Simulation summary

| formula | symmetry | theory | remark | formation enthalpy [eV/atom] |
|---|---|---|---|---|
| intermetallic LaAgPt2Zn2 | Cccm, No. 66 | DFT (r2SCAN) | - | -0.68 |
| calcium aluminum selenide CaAl2Se4 | I-42m, No. 121 | DFT (LDA) | doubtful: it includes the strain energy of another functional's geometry | -1.07 |
| intermetallic CaLi2In | Fm-3m, No. 225 | WC | - | -0.31 |
| intermetallic VMnGa | I4mm, No. 107 | DFT (r2SCAN) | - | -0.11 |
| Ca4SiGe | R-3m | DFT (r2SCAN) | - | -0.63 |
| MoGeSi | Cmmm, No. 65 | DFT (r2SCAN) | - | -0.26 |
| nickel germanide Ni7Ge | Fm-3m, No. 225 | DFT (r2SCAN) | - | -0.10 |
| ordered PbZnS0.5TeSe0.5 | Pm, No. 6 | BEEF-vdW | - | -0.44 |
| intermetallic TaCuAl | Imma, No. 74 | DFT (LDA) | doubtful: it includes the strain energy of another functional's geometry | -0.27 |
| In3AlN3P | P3m1, No. 156 | MACE-MPA-0 (machine-learned potential) | - | -0.19 |
| zirconium niobium carbide ZrNb3C3 | R3m, No. 160 | DFT (r2SCAN) | - | -0.66 |
| intermetallic Fe2Zn3 | P-3m1, No. 164 | MS-PBEl | doubtful: it includes the strain energy of another functional's geometry | 0.18 |
| ordered Ba0.5Ca0.5AuAg | P-3m1, No. 164 | MS-B86bl | - | -0.53 |
| intermetallic Y2Rh3Al | R-3m, No. 166 | DFT-PBEsol | - | -0.89 |
| ordered Mg0.2Zn0.8Se | R-3m, No. 166 | SevenNet-0 (machine-learned potential) | - | -0.57 |
| Hf3BC3 | P4/mmm, No. 123 | PET-OMAD-S (machine-learned potential) | - | -0.84 |
| CsLiZrBr4Cl2 | C2 | DFT-PBEsol | - | -1.79 |
| lithium silver bismuth chloride Li2AgBiCl6 | R3, No. 146 | r2SCAN+D3(BJ) | doubtful: it includes the strain energy of another functional's geometry | -1.45 |
| HgSiF6 | R-3 | vdW-DF2 | - | -2.56 |
| intermetallic VNiIrPt | Pmmm, No. 47 | DFT (r2SCAN) | doubtful | -0.41 |
| platinum zinc nitride Pt6Zn2N | P4/mmm, No. 123 | hybrid DFT (HSE06) | - | -0.05 |
| intermetallic MgLaSn | I4/mmm, No. 139 | SevenNet-l3i5 (machine-learned potential) | - | -0.60 |
| MoVSe4 | P-6m2 | DFT (LDA) | doubtful: it includes the strain energy of another functional's geometry | -0.71 |
| Cd2Al2Se3Te2 | P-3m1, No. 164 | r2SCAN+D3(BJ) | - | -0.69 |